{"formula": "W3Si4", "sg": "I4/mmm, tetragonal", "xc": "DFT-PBEsol", "electrical resistivity at 300 K [uOhm cm]": 18.7}